First-principles data

Within r2SCAN meta-GGA, Ba2Sr6PtIn (Fm-3m) is found to have a Sr–Pt nearest-neighbor distance of 2.99 angstrom, a Sr–In nearest-neighbor distance of 3.37 angstrom and a Ba–Sr nearest-neighbor distance of 4.50 angstrom.